{"formula": "α-cristobalite SiO2(101) with 4.9 single silanols per nm²", "case": "band of the Si-O stretch of OH bonded to Hf and Si (one mode per cell) at the reacting site after the step O-HfBr3* + NH3 → O-HfBr2(NH2)* + HBr (earlier: HfBr4 binds at O-H and loses Br as HBr), 1.6 nm² cell", "xc": "rev-vdW-DF2", "remark": "not checked against measurements; the product may have lower forms", "integrated IR absorption intensity per cell, polarised along the surface normal [km/mol]": 56}
{"formula": "clean Si(001)-2×1", "case": "band of the As-H stretch of AsH2 bonded to Si (the lower in wavenumber of 2 such; one mode per cell) at the reacting site after the step AsH3(g) → AsH2* + H* (at the two atoms of one dimer (bare Si and bare C)), 2.4 nm² cell", "xc": "r2SCAN+rVV10", "remark": "not checked against measurements; the product may have lower forms", "integrated IR absorption intensity per cell, polarised along the surface normal [km/mol]": 3.4}